Calculated properties

Compound	Symmetry	Method	Result
monoclinic CaB2N2H10 (calcium amidoborane)	C2	r2SCAN+rVV10	me* along b 0.52 m0; electron effective mass at 16° from the normal to the bc plane 0.69 m0; conduction-band effective mass at 16° from the c axis 1.1 m0
orthorhombic strontium scandium sulfide SrSc2S4	Cmcm	r²SCAN	electron mass parallel to the a-axis 0.35 m0; me* along b 0.76 m0; electron m* (∥ c) 1.4 m0
triclinic C12H16ClN5O2S	P-1	r2SCAN+rVV10	electron effective mass along an axis tilted 17 degrees from [110] 21 m0
tetragonal rubidium cobalt bromide RbCoBr4	I41/amd	r2SCAN+U+rVV10	electron effective mass in the ab plane 30 m0; electron m* (∥ c) 9.7 m0
tetragonal Li2HgSiTe4	I-42m	r2SCAN+rVV10	electron effective mass in the ab plane 0.15 m0; electron m* (∥ c) 0.29 m0
MgSO4·H2O	C2/c	r²SCAN	effective mass of electrons at an angle of 7° to the crystallographic a axis 0.48 m0; me* along b 0.53 m0; electron effective mass at 7° from c* 0.54 m0
monoclinic calcium scandium telluride CaSc2Te4	P2/m	r2SCAN+rVV10	me* along b 0.29 m0; me* along [101] 0.36 m0; electron effective mass along an axis tilted 2 degrees from [10−1] 4.0 m0
monoclinic silver scandium selenide AgScSe2	Cm	r²SCAN	me* along b 1.3 m0; electron effective mass at 9° from c* 1.3 m0; effective mass of electrons at an angle of 9° to the crystallographic a axis 1.9 m0